According to r²SCAN+rVV10, wz-AlN:Ca,Hf with 8.33% Ca and 8.33% Hf as percentages of all cation sites (stress-free, one quasi-random Al40Ca4Hf4N48 cell) (remark: this method missed its lab check) has an ε∞ (E ⊥ c) of 4.60 and an ε∞ (E ∥ c) of 4.83. According to HSE06, La-doped wurtzite Ga<sub>0.75</sub>Sc<sub>0.25</sub>N with La on 8.33% of cation sites (stress-free, one quasi-random Ga32Sc12La4N48 cell) (remark: the same calculation in r2SCAN+rVV10 missed its lab check) has an ε∞ (E ⊥ c) of 5.61 and an ε∞ (E ∥ c) of 5.70. According to LDA, wz-AlN:Zn,Zr with 16.7% Zn and 16.7% Zr as percentages of all cation sites ((0001) film at -1% biaxial strain, one quasi-random Al32Zn8Zr8N48 cell) (remark: the same calculation in r2SCAN+rVV10 missed its lab check) has an ε∞ (E ⊥ c) of 5.68 and an ε∞ (E ∥ c) of 5.91. At the r2SCAN level, wurtzite Zn0.67Mg0.33O with uncompensated vacancies on 2.08% of the O sites (stress-free, one quasi-random Zn32Mg16O47 cell) (remark: the same calculation in r2SCAN+rVV10 missed its lab check) shows an ε∞ (E ⊥ c) of 3.74 and an ε∞ (E ∥ c) of 3.81. At the PBEsol level, Sc-doped wurtzite GaN with Sc on 8.33% of cation sites ((0001) film at +1% biaxial strain, one quasi-random Ga44Sc4N48 cell) (remark: the same calculation in r2SCAN+rVV10 missed its lab check) shows an ε∞ (E ⊥ c) of 6.04 and an ε∞ (E ∥ c) of 6.17. According to LDA, Sb-doped wurtzite AlN with Sb on 25% of cation sites (stress-free, one quasi-random Al36Sb12N48 cell) (remark: the same calculation in r2SCAN+rVV10 missed its lab check) has an ε∞ (E ⊥ c) of 7.79 and an ε∞ (E ∥ c) of 8.74. According to r²SCAN+rVV10, wz-AlN:Mg,Si with 16.7% Mg and 16.7% Si as percentages of all cation sites ((0001) film at -2% biaxial strain, one quasi-random Al32Mg8Si8N48 cell) (remark: this method missed its lab check) has an ε∞ (E ⊥ c) of 4.19 and an ε∞ (E ∥ c) of 4.43. According to r2SCAN, Ca-doped wurtzite ZnO with Ca on 25% of cation sites ((0001) film at 0% biaxial strain, one quasi-random Zn36Ca12O48 cell) (remark: the same calculation in r2SCAN+rVV10 missed its lab check) has an ε∞ (E ⊥ c) of 3.90 and an ε∞ (E ∥ c) of 3.92. At the PBEsol level, wurtzite Al<sub>0.75</sub>Sc<sub>0.25</sub>N with Hf on 2.08% of the cation sites and C on 2.08% of the anion sites (stress-free, one quasi-random Al35Sc12HfCN47 cell) (remark: the same calculation in r2SCAN+rVV10 missed its lab check) shows an ε∞ (E ⊥ c) of 5.33 and an ε∞ (E ∥ c) of 5.68. According to LDA, Lu-doped wurtzite GaN with Lu on 8.33% of cation sites ((0001) film at +3% biaxial strain, one quasi-random Ga44Lu4N48 cell) (remark: the same calculation in r2SCAN+rVV10 missed its lab check) has an ε∞ (E ⊥ c) of 6.10 and an ε∞ (E ∥ c) of 6.10. According to r2SCAN, wz-GaN:Mg,Zr with 8.33% Mg and 8.33% Zr as percentages of all cation sites ((0001) film at -2% biaxial strain, one quasi-random Ga40Mg4Zr4N48 cell) (remark: the same calculation in r2SCAN+rVV10 missed its lab check) has an ε∞ (E ⊥ c) of 5.48 and an ε∞ (E ∥ c) of 5.77. At the HSE06 level, wurtzite-type ZnO containing In at 4.17% of cation sites and charge-balancing cation vacancies at 2.08% of cation sites (stress-free, one quasi-random Zn45In2O48 cell) (remark: the same calculation in r2SCAN+rVV10 missed its lab check) shows an ε∞ (E ⊥ c) of 3.74 and an ε∞ (E ∥ c) of 3.79. According to HSE06, wz-AlN:Be,Si with 16.7% Be and 16.7% Si as percentages of all cation sites (stress-free, one quasi-random Al32Be8Si8N48 cell) (remark: the same calculation in r2SCAN+rVV10 missed its lab check) has an ε∞ (E ⊥ c) of 4.20 and an ε∞ (E ∥ c) of 4.38. At the r2SCAN level, wurtzite GaN with In on 33.3% of the cation sites ((0001) film at -3% biaxial strain, one quasi-random Ga32In16N48 cell) (remark: the same calculation in r2SCAN+rVV10 missed its lab check) shows an ε∞ (E ⊥ c) of 5.90 and an ε∞ (E ∥ c) of 6.36. At the LDA level, Dy-doped wurtzite GaN with Dy on 4.17% of cation sites (stress-free, one quasi-random Ga46Dy2N48 cell) (remark: the same calculation in r2SCAN+rVV10 missed its lab check) shows an ε∞ (E ⊥ c) of 5.79 and an ε∞ (E ∥ c) of 5.95. At the LDA level, wurtzite AlN with B on 16.7% of the cation sites, with the dopants filling adjacent basal planes in turn (stress-free, Al40B8N48 cell) (remark: the same calculation in r2SCAN+rVV10 missed its lab check) shows an ε∞ (E ⊥ c) of 4.61 and an ε∞ (E ∥ c) of 4.74. According to LDA, wurtzite Al<sub>0.75</sub>Sc<sub>0.25</sub>N doped with Zn on 6.25% of cation sites and charge-compensated by vacancies on 2.08% of the N sites (stress-free, one quasi-random Al33Sc12Zn3N47 cell) (remark: the same calculation in r2SCAN+rVV10 missed its lab check) has an ε∞ (E ⊥ c) of 5.29 and an ε∞ (E ∥ c) of 5.61. According to r²SCAN+rVV10, wz-AlN:B,Gd with 16.7% B and 16.7% Gd as percentages of all cation sites (stress-free, one quasi-random Al32B8Gd8N48 cell) (remark: this method missed its lab check) has an ε∞ (E ⊥ c) of 5.08 and an ε∞ (E ∥ c) of 5.13. According to r2SCAN, B-doped wurtzite GaN with B on 4.17% of cation sites (stress-free, one quasi-random Ga46B2N48 cell) (remark: the same calculation in r2SCAN+rVV10 missed its lab check) has an ε∞ (E ⊥ c) of 5.37 and an ε∞ (E ∥ c) of 5.54. At the r²SCAN+rVV10 level, wurtzite GaN with Mg on 33.3% of the cation sites and Ta on 16.7% of the cation sites (stress-free, one quasi-random Ga24Mg16Ta8N48 cell) (remark: this method missed its lab check) shows an ε∞ (E ⊥ c) of 5.53 and an ε∞ (E ∥ c) of 5.83. At the PBEsol level, wurtzite-type Zn<sub>0.67</sub>Mg<sub>0.33</sub>O containing La at 12.5% of cation sites and charge-balancing cation vacancies at 6.25% of cation sites (stress-free, one quasi-random Zn23Mg16La6O48 cell) (remark: the same calculation in r2SCAN+rVV10 missed its lab check) shows an ε∞ (E ⊥ c) of 4.07 and an ε∞ (E ∥ c) of 4.12. At the r2SCAN level, wurtzite-type AlN containing Zr at 6.25% of cation sites and charge-balancing cation vacancies at 2.08% of cation sites ((0001) film at -3% biaxial strain, one quasi-random Al44Zr3N48 cell) (remark: the same calculation in r2SCAN+rVV10 missed its lab check) shows an ε∞ (E ⊥ c) of 4.39 and an ε∞ (E ∥ c) of 4.66. According to HSE06, Y-doped wurtzite AlN with Y on 25% of cation sites (stress-free, one quasi-random Al36Y12N48 cell) (remark: the same calculation in r2SCAN+rVV10 missed its lab check) has an ε∞ (E ⊥ c) of 4.75 and an ε∞ (E ∥ c) of 4.85. At the PBEsol level, Ca-doped wurtzite ZnO with Ca on 8.33% of cation sites ((0001) film at +1% biaxial strain, one quasi-random Zn44Ca4O48 cell) (remark: the same calculation in r2SCAN+rVV10 missed its lab check) shows an ε∞ (E ⊥ c) of 4.88 and an ε∞ (E ∥ c) of 4.93.